Simulation summary

When MgTiZn2 (space group Fm-3m, cubic) is calculated with MACE-MPA-0 (machine-learned potential), the K_0 is 77 GPa.

We ran HISS on Ge3Si2C (space group P3m1, trigonal) and found that its K_0 is 107 GPa.

We ran PET-MAD-S 1.6 (machine-learned potential) on Ga4SiGe3P4 (space group Cm) and found that its K_0 is 76 GPa.

When Ga3AlP2Sb2 (space group Pmm2) is calculated with HSE06 hybrid DFT, the K_0 is 68 GPa.

We ran DFT (PBEsol) on Na4Be4AsP3 (space group Imm2, orthorhombic) and found that its K_0 is 52 GPa.

When NaGaIn2Br6 (space group R-3, rhombohedral) is calculated with DFT (PBEsol), the K_0 is 15 GPa.

When Hf2PdCu2 (space group I4/mmm, tetragonal) is calculated with DFT (PBEsol), the K_0 is 154 GPa.

We ran DFT (PBEsol) on Hf2ZrC2N (space group I4mm, tetragonal) and found that its K_0 is 257 GPa.

We ran DFT (PBEsol) on In2GaAlSb4 (space group P-4m2, tetragonal) and found that its K_0 is 46 GPa.

We ran rVV10+SOC on ZnThN2 (space group Pmmn) and found that its K_0 is 100 GPa.

When TaRhCo4 (space group F-43m, cubic) is calculated with MACE-MPA-0 (machine-learned potential), the K_0 is 240 GPa.

We ran r2SCAN meta-GGA on SrAl2Te2Se2 (space group Pnc2) and found that its K_0 is 28 GPa.

We ran MACE-MPA-0 (machine-learned potential) on Lu2SbO2 (space group I4/mmm) and found that its K_0 is 95 GPa.

When HfCuZn2 (space group F-43m, cubic) is calculated with HSE12, the K_0 is 117 GPa.

When LaInGa (space group P3m1, trigonal) is calculated with DFT (PBEsol), the K_0 is 61 GPa.

We ran PET-OMat-S (machine-learned potential) on Zn5SeTe4 (space group Imm2, orthorhombic) and found that its K_0 is 44 GPa.

When SrPdCu4 (space group F-43m) is calculated with DFT (PBEsol), the K_0 is 106 GPa.

We ran PET-MAD-S 1.6 (machine-learned potential) on BaCuInSn2 (space group Imm2, orthorhombic) and found that its K_0 is 51 GPa.

We ran DFT (PBEsol) on ScPdAg4 (space group F-43m, cubic) and found that its K_0 is 120 GPa.

We ran DFT-LDA on CaSF (space group C2/m, monoclinic) and found that its K_0 is 73 GPa.

We ran HSE06 hybrid DFT on AlPdNiIn (space group F-43m) and found that its K_0 is 147 GPa.

When LuCuIn3 (space group I4mm, tetragonal) is calculated with DFT (PBEsol), the K_0 is 72 GPa.

We ran DFT (PBEsol) on SrAu2P (space group I-4m2, tetragonal) and found that its K_0 is 83 GPa.

We ran DFT (PBEsol) on SrCaMg4Al2Sn2 (space group Amm2) and found that its K_0 is 44 GPa.

We ran BEEF-vdW on YNiCu (space group P-6m2, hexagonal) and found that its K_0 is 88 GPa.

We ran r2SCAN meta-GGA on InPS2Se2 (space group P1, triclinic) and found that its K_0 is 21 GPa.

When Pt2NiAl (space group P4/mmm, tetragonal) is calculated with HSE06 hybrid DFT, the K_0 is 232 GPa.

When TiAgAl (space group P63/mmc) is calculated with PET-OMat-S (machine-learned potential), the K_0 is 106 GPa.

When InGaAl2Sb4 (space group Amm2, orthorhombic) is calculated with PET-MAD-S 1.6 (machine-learned potential), the K_0 is 47 GPa.

We ran DFT (PBEsol) on TiPdCu2 (space group Pmmn) and found that its K_0 is 173 GPa.

When YLaAl2O6 (space group R-3) is calculated with SevenNet-l3i5 (machine-learned potential), the K_0 is 130 GPa.

When NaLi2Ta3O6 (space group Cm, monoclinic) is calculated with DFT (PBEsol), the K_0 is 163 GPa.